compound; symmetry; system; theory; result
SrPbIn4I8; I-4; -; r2SCAN+rVV10; heat of formation -0.8 eV atom⁻¹
SiTeTi; P4/nmm; -; PBEsol; "electron-phonon resistivity ρe-ph at room temperature in the lowest-resistivity direction (SOC included) 22.81 micro-ohm cm; resistivity anisotropy ρ_max/ρ_min with SOC 6.68; Ziman electron-phonon resistivity at 77 K with SOC 3.51 micro-ohm cm; temperature coefficient of resistivity (TCR) due to electron-phonon scattering at room temperature, including spin-orbit interaction 0.401 % per K; Drude relaxation time at room temperature with spin-orbit coupling 46.4 fs; plasma frequency (PBEsol+SOC) 1.82 eV"
AcVO4; Pnma; -; r²SCAN; heat of formation -3.3 eV atom⁻¹
AcPb₃; Cmcm; (041) surface; r²SCAN; E_surf 0.5 J m⁻²
O₃PbPo; R3c; -; HSE06 with spin-orbit coupling; "HSE06 VBM valley splitting 0.000 meV; HSE06 Rashba fraction of the CBM spin texture 0.00 %; Rashba character of the spin texture around the valence band maximum in HSE06 0.00 %"
Cu₂Ga₂S₃Se; C2; -; r2SCAN+rVV10; "G 37 GPa; tensile modulus 97 GPa"
In₄S₅; R3̄m; -; r2SCAN+rVV10; heat of formation -0.7 eV atom⁻¹
Ca3CoN3; P63/m; -; HSE06; calculated band gap 2.1 eV